Computed values

Formula	Symmetry	System	Method	Remark	Result
amorphous Hf0.5Zr0.5O2 on amorphous SiO2	-	Zr atom (bonded to 6 O at 1.92 to 2.25 Å; 2.2 Å from the defect's centre; 4.7 Å into the amorphous Hf0.5Zr0.5O2 from the other interface) at an O vacancy (charge +2; 5.6 Å into the amorphous Hf0.5Zr0.5O2 from the interface) in a stack	PBEsol ΔSCF on HSE06 geometries	atoms' shifts narrowly missed their lab check; one small model of the interface; includes a wider rearrangement of the stack	core-level Zr 3d binding-energy shift (relative to the same atom without the defect) 0.44 eV; initial-state part of the Zr 3d shift (relative to the same atom without the defect) 0.47 eV; final-state (screening) part of the Zr 3d shift (relative to the same atom without the defect) -0.03 eV
orthorhombic antimony selenide	Pnma	Pt interstitial defect (Pt$_{\mathrm{i}}$)	HSE06 hybrid DFT	this charge state isn't settled	distance from the Pt atom to its nearest neighbour, Se (charge +4) 2.54 Å; distance from the Pt atom to its nearest neighbour, Se (charge 0) 2.40 Å; distance from the Pt atom to its nearest neighbour, Se (charge -2) 2.53 Å; distance from the Pt atom to its nearest neighbour, Se (charge -4) 2.53 Å
an extra N atom in amorphous Ru72B28	-	mean over cells, most stable site half filled in equilibrium with ideal N2 gas	PBEsol on rescaled r2SCAN geometries	not checked against measurements; a most stable site has a host atom moved to another place, and a lower one may have been missed; a learned potential made the glass	log10 of the gas pressure in bar (25 °C) 9.2; log10 of the gas pressure in bar (100 °C) 9.2; log10 of the gas pressure in bar (400 °C) 9.2
Si dangling-bond trap with three C back-bonds near the nitridated SiO$_2$/4H-SiC interface on the polar faces	-	0.7 Å into the 4H-SiC from interface 1, the Si face, (0001), of 4H-SiC against nitrided SiO2, total charge -1, reaction: Si-H → bare Si + H in a nearby bond	r2SCAN meta-GGA	one path at one site in one model; the climb out of an intermediate well exceeds this barrier; more than one step, with one saddle converged; the same calculation in HSE06 missed its lab check	reverse barrier 0.03 eV
otherwise clean Si(001)-2×1	-	band of the scissor of SiH2 bonded to two Si (one mode per cell) at the reacting site before the step SiH2* → Si* + H2(g) (bridging the two atoms of one dimer (Si and Si)), 2.4 nm² cell	r2SCAN+rVV10	not checked against measurements	infrared intensity (per cell, field normal to the surface) 62 km/mol
α-Al2O3	R-3c	Mg on Al's site next to interstitial H, net spin 0 μB at charge 0 and 1 μB at charge -1, in a metastable form at charge 0	r2SCAN meta-GGA	one charge is never the lowest (negative U); such energies were too low in their lab check	vertical photoionization energy (electron release from charge -1) 5.59 eV; vertical emission energy if radiative (hole capture at charge -1) 1.56 eV
ordered Hf$_{0.5}$Zr$_{0.5}$O$_2$	Cmmm	substitutional Mn on the Hf site (MnHf)	DD-RSH-CAM	this charge state isn't settled	distance from the Mn atom to its nearest neighbour, O (charge +1) 1.85 Å; displacement of the Mn atom from the lattice site (charge +1) 0.13 Å; distance from the Mn atom to its nearest neighbour, O (charge 0) 1.96 Å; displacement of the Mn atom from the lattice site (charge 0) 0.00 Å; distance from the Mn atom to its nearest neighbour, O (charge -1) 2.00 Å; displacement of the Mn atom from the lattice site (charge -1) 0.00 Å
Cu(111) (clean)	-	band of the Ru-O stretch of O bonded to Ru (one mode per cell) at the reacting site after the step RuO4 → RuO3* + O*, cell area 0.9 nm²	r2SCAN+rVV10	not checked against measurements; the product may have lower forms	infrared intensity (per cell, field normal to the surface) 120 km/mol
indium zinc oxide (amorphous, 2 In per 1 Zn)	-	O atom (bonded to 4 In and 1 Zn; 3.71 Å from the defect) at interstitial H (charge -1; as a hydroxyl; nearest metals In at 2.6 Å, In at 2.8 Å, In at 2.8 Å, In at 2.8 Å and In at 3.2 Å)	HSE06 on r2SCAN geometries	such values missed their lab check; a learned potential made the glass; it may ionize in a larger cell; metals trap two of the electrons, and in HSE06 such forms are almost never as stable as charge +1; includes a lasting rearrangement of the glass	quadrupole coupling C_Q of ¹⁷O 1.82 MHz
missing oxygen atom in amorphous In-Al oxide with an In-to-Al atomic ratio of 2:1	-	-	r2SCAN meta-GGA	a learned potential made the glass; probably too shallow; leaves out levels buried in the valence band; some of its traps are shallow in r2SCAN, and may ionise in a larger cell	standard deviation over sites of the filled Kohn-Sham defect level (charge 0) 0.29 eV
diffusion of the Al self-interstitial along the (112)[1-10] symmetric tilt grain boundary in θ-CuAl2	-	-	RPBE	not checked against measurements; the defect's lowest form includes an antisite, and might come apart; a path might leave an antisite behind; may depend on the cell's width	migration barrier (along [11-1]) 0.85 eV; migration barrier in the easiest direction minus the bulk's 0.13 eV; migration barrier in the easiest direction minus the bulk's, plus the segregation energy -0.77 eV
Sn 4-atom cluster supported on TiN(111) with a complete F layer occupying the next layer of N sites	-	no chemical reaction with the support	DFT (PBEsol)	the same calculation in r2SCAN+rVV10 missed its lab check; an idealized termination	energy of the heaped or upright form less the flat-lying form 0.04 eV
V_Ga near the interface of SiO$_2$ with the (1$\bar{1}$00) face of GaN	-	GaN side of interface 2, depth 3.4 Å, 4 N first neighbours	HSE06 hybrid DFT	one site in one model; a broken-symmetry spin state	net spin moment (charge state +1) 0.00 μB; shortest distance across the vacancy, N-N (charge state +1) 3.54 Å; largest Hirshfeld spin of one atom, on N (charge state +1) 0.79 μB
indium zinc oxide (amorphous, 1 In per 3 Zn)	-	O atom (bonded to 4 Zn; 3.89 Å from the defect) at an O vacancy holding two H (charge +2; as one H on metal and a hydroxyl; the missing O was bonded to 1 In and 3 Zn; nearest metals In at 1.9 Å, Zn at 2.2 Å, Zn at 2.2 Å, Zn at 2.3 Å and In at 3.3 Å)	HSE06 on r2SCAN geometries	such values missed their lab check; a learned potential made the glass	quadrupole coupling C_Q of ¹⁷O 3.62 MHz
reaction Rh(CH2CHCHCH2)(Cp)* → Rh(Cp)* + CH2CHCHCH2* on Rh(211)	-	-	harmonic transition-state theory on RPBE//rev-vdW-DF2	an adsorbate's ring lies on the surface, and has nearly left its metal; DFT didn't follow the whole path	log10 of the backward rate constant in s⁻¹ (300 °C, per site at unit coverages) -2.0
pristine In$_{0.5}$Ga$_{0.5}$As (110) facet	-	C atom (bonded to 2 C and N) of intact adsorbed aniline, 0.69 nm⁻² coverage	r2SCAN ΔSCF on r2SCAN+rVV10 geometries	not checked against measurements; the alloy is an ordered stand-in	initial-state part of the C 1s shift (relative to C bonded to N and 2 C in gaseous aniline) 1.48 eV
rock salt Al0.67Sc0.33N with As on 2.08% of the anion sites	-	fully relaxed Al$_{32}$Sc$_{16}$N$_{47}$As supercell, one special quasi-random structure	r2SCAN meta-GGA	the same calculation in HSE06 missed its lab check	computed band gap (counting any defect levels) 1.59 eV
gallium zinc oxide (amorphous, 1 Ga per 1 Zn)	-	O atom (bonded to 1 Ga and 2 Zn; 2.60 Å from the defect) at an O vacancy with one H 2.8 Å away (charge -1; as H on metal; the missing O was bonded to 2 Ga and 1 Zn; the metals nearest to the vacant site are Ga at 1.5 Å, Zn at 1.9 Å, Ga at 2.1 Å, Zn at 3.3 Å and Ga at 3.4 Å)	HSE06 on r2SCAN geometries	such values missed their lab check; a learned potential made the glass; metals trap two of the electrons	quadrupole coupling C_Q of ¹⁷O 6.04 MHz
HCOOH* decomposition to COOH* and H* on the (10$\bar{1}$5) face of ruthenium carrying 1.8 acetylacetonate groups per square nanometer	-	1.69 nm² cell, acac: acetylacetonate	harmonic transition-state theory on optB88-vdW//rev-vdW-DF2	the same calculation in rev-vdW-DF2 missed its lab check on clean surfaces' barriers; the saddle is mainly another motion than the bond's breaking	log10 of the forward rate constant in s⁻¹ (200 °C) 11.4; log10 of the forward rate constant in s⁻¹ (300 °C) 11.8; log10 of the forward rate constant in s⁻¹ (400 °C) 12.0; log10 of the backward rate constant in s⁻¹ (300 °C, per site at unit coverages) 4.9
amorphous In-Ga-Zn oxide (In:Ga:Zn = 2:1:2)	-	In atom (bonded to 5 O; 3.13 Å from the defect) at interstitial H (charge -1; as H on metal; nearest metals Ga at 1.6 Å, Ga at 1.9 Å, Zn at 3.1 Å, In at 3.1 Å and Ga at 3.4 Å)	LAK on r2SCAN geometries	such values missed their lab check, which had only other elements; a learned potential made the glass; usually not the lowest form at this charge; includes a lasting rearrangement of the glass	quadrupole coupling C_Q of ¹¹⁵In 166 MHz
a-InGaZnO (In:Ga:Zn = 2:1:3)	-	O atom (neighbours Ga at 1.87 Å (which has 4 O), Zn at 2.03 Å (4 O), In at 2.06 Å (3 O), Zn at 2.17 Å (4 O); 3.27 Å from the defect) at an O vacancy (charge +2; the missing O was bonded to 2 In and 2 Zn; nearest metals In at 2.4 Å, In at 2.4 Å, Zn at 2.6 Å, Zn at 3.4 Å and Zn at 3.5 Å), broadening of 1 eV, energy axis shifted so the ZnO peak matches experiment	r2SCAN with half a core hole	not checked against measurements; a learned potential made the glass	peak cross-section of the O K-edge absorption (1st of 2 peaks) 1.17 Mb; peak cross-section of the O K-edge absorption (2nd of 2 peaks) 0.90 Mb
Ir adatom on Mo(100)	-	-	DFT (PBEsol)	-	energy change on exchange with a surface atom -0.291 eV
CCHCHCCO* dissociation into CCHCHC* and CO* on Pt(111)	-	-	RPBE//rev-vdW-DF2	not checked against measurements	reaction energy (each species adsorbed separately) -0.55 eV
O vacancy near the amorphous SiO$_2$/β-Ga$_2$O$_3$($\bar{2}$01) interface	-	1.2 Å into the β-Ga2O3 from interface 2, at a site bonded to 3 Ga + 1 Si	TASK	one site in one model; a metastable level in HSE06; not converged with the cell's size; the same calculation in HSE06 missed its lab check	transition level above valence band of β-Ga2O3 (+2/+1) 3.26 eV